Computed values

We ran ωB97M-V//r2SCAN+rVV10 on the reaction [C11H19O2]* + Mo(CO)6 → [C11H19O2]Mo(CO)5* + CO at a full inhibitor layer of 2,2,6,6-tetramethyl-3,5-heptanedione (enol) (bound by Hthd + OH* → C11H19O2* + H2O; 1.8 per nm²), less one molecule per cell, on amorphous Al₂O₃ with 7.2×10¹⁴ OH/cm² (lateral cell area: 1.11 nm²) (remark: not checked against measurements; one patch of a glass that a learned potential made; the slab has a lower form) and found that its ETS − E(separated reactants) is 1.11 eV, its ETS − EIS, with the adsorbed state as initial state (IS) is 1.91 eV, its reaction energy to the adsorbed products, relative to the separated reactants is 0.49 eV and its ΔE_rxn (separated reactants → separated products) is 0.71 eV. We ran B2GP-PLYP-D3(BJ)//ωB97X-D3(BJ) on the dissociative attachment process e + SiHCl₃ → Cl + SiHCl₂⁻ in the gas phase (remark: not checked against measurements) and found that its 0 K thermochemical threshold energy is 2.40 eV. When the gas-phase dissociative electron attachment e⁻ + SiH3Ph → SiH2Ph⁻ + H is calculated with PBE0-D3(BJ)//ωB97X-D3(BJ) (remark: not checked against measurements), the 0 K thermochemical threshold energy is 2.22 eV. When an O atom (bonded to 1 In, 1 Ga and 2 Zn; 2.72 Å from the defect) at interstitial H (charge +1; as a hydroxyl; nearest metals In at 2.6 Å, In at 2.7 Å, Zn at 2.8 Å, Zn at 3.0 Å and In at 3.1 Å) in underdense amorphous InGaZnO₄ of density 5.53 g/cm³ is calculated with r²SCAN (remark: not checked against measurements; a learned potential made the glass; without the cell's charged background, about 0.2 eV higher per unit of positive charge; with the core hole its sign may differ), the initial-state O 1s core-level shift (CLS) from the mean O binding energy in the defect-free film is 0.50 eV and the initial-state chemical shift of the O 1s XPS binding energy from the same atom's defect-free value is -0.01 eV. We ran transition-state theory on r2SCAN+rVV10 on the etch step *Ga + *OH + HF(g) → *Ga-F + H2O(g) (HF turning OH into H2O) on GaAs(110), with one OH on each top Ga and one H on each top As (lateral cell area of 1.35 nm²) (remark: not checked against measurements; the products lie above the transition state; the surface is metastable, as it has a lower form) and found that its log10 of the pseudo-first-order rate constant in s⁻¹ per free site, from the gas at 1 Torr and 600 °C is 4.7, its base-10 logarithm of the forward rate constant in s⁻¹ at 25 °C, with the adsorbed state as the initial state is 7.2, its base-10 logarithm of the forward rate constant in s⁻¹ at 250 °C, with the adsorbed state as the initial state is 9.2 and its base-10 logarithm of the forward rate constant in s⁻¹ at 600 °C, with the adsorbed state as the initial state is 10.3. When the reaction MoO2(acac)2(g) + 15/16 (CH3)3CNH2(g) → Mo(s) + 19/8 CH3CCC(CH3)O(g) + 15/16 CH3CN(g) + 29/8 H2O(g) (acac: acetylacetonate) is calculated with optB88-vdW//rev-vdW-DF2 (remark: this method missed its lab check, putting depositions too far uphill), the electronic contribution to the reaction energy is 8.45 eV, the thermodynamic driving force as ΔG of reaction at 200 °C, each gas at 1 bar is 3.76 eV, the thermodynamic driving force as ΔG of reaction at 300 °C, each gas at 1 bar is 2.86 eV and the thermodynamic driving force as ΔG of reaction at 400 °C, each gas at 1 bar is 1.97 eV. When polar orthorhombic (Pca21) HfO2 with Sc on 12.5% of the cation sites and Ta on 12.5% of the cation sites (stress-free, one quasi-random Hf24Sc4Ta4O64 cell, lowest unconstrained path found for polarization reversal in 32 formula units) is calculated with LDA (remark: not checked against measurements), the ferroelectric switching energy barrier is 53.6 meV per formula unit. When wurtzite GaN with Ca on 4.17% of the cation sites and Hf on 4.17% of the cation sites (stress-free, one quasi-random Ga44Ca2Hf2N48 cell) is calculated with HSE06 on r2SCAN+rVV10 geometries (remark: this method missed its lab check), the theoretical band-gap energy (counting any defect levels) is 3.16 eV. When the Si–H hydrolysis step for SiH(SiH₃)₂-H in water, facilitated by NH₃ (silicon cluster model) (3 extra explicit H2O, [etchant] = 1 M, associative pathway) is calculated with ωB97M-V/SMD//B3LYP-D4 (remark: this method missed its lab check), the in vacuo electronic energy contribution to the free energy of activation at 25 °C is 84.2 kJ mol⁻¹, the implicit solvation contribution to the free energy barrier at 25 °C is -36.2 kJ mol⁻¹, the zero-point energy contribution to the Gibbs free energy of activation at 25 °C is -4.0 kJ mol⁻¹, the thermal enthalpy contribution to ΔG‡ at 25 °C is -0.2 kJ mol⁻¹ and the entropic contribution (−TΔS‡) to the Gibbs free energy of activation at 25 °C is 50.6 kJ mol⁻¹. When an In atom (bonded to 5 O; to 6 O without the defect; 3.43 Å from the defect) at interstitial H (charge -1; as H on metal; nearest metals In at 1.9 Å, In at 2.0 Å, In at 2.8 Å, In at 3.1 Å and In at 3.4 Å) in In-Ga-Zn oxide (amorphous, 2:2:1 metal atomic ratio) is calculated with r²SCAN (remark: not checked against measurements; a learned potential made the glass; usually not the lowest form at this charge; without the cell's charged background, about 0.2 eV higher per unit of positive charge; with the core hole its sign may differ), the initial-state In 1s core-level shift (CLS) from the mean In binding energy in the defect-free film is 0.23 eV and the initial-state chemical shift of the In 1s XPS binding energy from the same atom's defect-free value is 0.00 eV. When Al adsorbed on a freestanding phosphorene monolayer is calculated with r2SCAN+rVV10 + spin-orbit coupling (remark: such values missed their lab check), the donor level (+/0) above Ev is 0.54 eV, the donor level (+/0) below Ec is 0.50 eV, the (+1/0) transition level referenced to vacuum is -4.66 eV, the acceptor level (0/-) above Ev is 1.20 eV, the acceptor level (0/-) below Ec is -0.17 eV and the (0/-1) transition level referenced to vacuum is -4.00 eV. When a single Si adatom on W(110) is calculated with transition-state theory on PBEsol with r2SCAN+rVV10's prefactor (remark: the same calculation in r2SCAN+rVV10 missed its lab check on barriers), the single-path hopping rate in the most favourable direction at 25 °C is 0.12 s⁻¹, the single-path hopping rate in the most favourable direction at 100 °C is 65 s⁻¹, the single-path hopping rate in the most favourable direction at 250 °C is 87000 s⁻¹ and the single-path hopping rate in the most favourable direction at 400 °C is 4.7e+06 s⁻¹.